Q: What does PBEsol give for oxygen-deficient Al-doped rutile TiO₂ (2 Ti-site Al and 1 O vacancy in 8 f.u.) ((110) film, biaxial strain η = +2%, minimum-energy configuration among those sampled, Cm space group, ideal rutile coordinates with a ≤ b, single domain, strain-clamped, at 0 K) (remark: the same calculation in r2SCAN+rVV10 missed its lab check; the cell is polar, so this may be a frozen ferroelectric's response; undoped rutile TiO2 comes out much too soft)?
A: The out-of-plane differential permittivity averaged over fields from −1 to +1 MV/cm is 41.1, the through-thickness polarization induced by a 1 MV/cm field (polarity with the weaker response) is 3.04 μC/cm2 and the capacitive energy density at 1 MV/cm (E ⊥ film plane, stiffer bias direction) is 1.47 J/cm³.

Task: estimate the r²SCAN on r²SCAN+rVV10 geometries result for a surface Cu atom (bonded to 8 Cu, and to Si of the adsorbate; 0.1 Å above the adsorbate-free surface's top heavy atom; one of 2 alike) beside the adsorbed product of the step SiMe3(NMe2) → SiMe3* + NMe2* on pristine Cu(100) (areal coverage of 0.99 per square nanometer) (remark: the product may have lower forms).
Answer: Cu Bader charge (ground state) 0.01 e, final-state Bader charge of Cu, including the core-hole charge 0.50 e and spread of the Cu 2p3/2 initial-state shifts across like atoms (highest minus lowest) 0.16 eV

Q: What does r²SCAN+rVV10 give for the band of the antisymmetric C-H stretch of CH3 bonded to Si (6 modes per cell) at the reacting site after the step O-H* + SiMe3(NMe2) → O-SiMe3* + HNMe2 on dried amorphous SiO2, with strained, exposed Si and 1.4 free OH per nm² (1.5 nm² cell) (remark: not checked against measurements; one small patch, and a learned potential made the glass; the product may have lower forms)?
A: The infrared intensity I_⊥ (per cell, field perpendicular to the surface plane) is 9.1 km/mol.

Task: estimate the transition-state theory on optB88-vdW//r²SCAN+rVV10 result for tetrakis(ethylmethylamido)hafnium adsorbed on a full inhibitor layer of aniline (bound by aniline + OH* → C6H6N* + H2O; 4.2 per nm²) on a-HfO₂ with a surface OH coverage of 6.7 per nm² (surface cell area 1.19 nm², p = 10 Pa) (remark: not checked against measurements; crowded by its periodic images; one patch of a glass that a learned potential made; with estimated vibrations).
Answer: log10 of the equilibrium fractional coverage by the intact molecule at 250 °C, ignoring reactions -6.6